First-principles data

Q: What does DFT (PBE) give for BaPtGe (space group I41md)?
A: The net moment is 0.0 μB per atom.

Q: What does DFT (PBEsol) give for Ni6Cd2B (space group #225)?
A: The net moment is 0.0 μB per atom.